Simulation summary

Q: What does r2SCAN+rVV10 on rescaled r2SCAN geometries give for nitrogen trapped by the aluminum vacancy in NiAl (Pm-3m) (remark: not checked against measurements; the lone vacancy reconstructs, with one Ni atom moved from its own site to a site of Al)?
A: The common logarithm of the vacancy content per matrix atom that puts half of the N in N–vacancy complexes at 100 °C is -16.3, the common logarithm of the vacancy content per matrix atom that puts half of the N in N–vacancy complexes at 400 °C is -9.1 and the common logarithm of the vacancy content per matrix atom that puts half of the N in N–vacancy complexes at 800 °C is -5.7.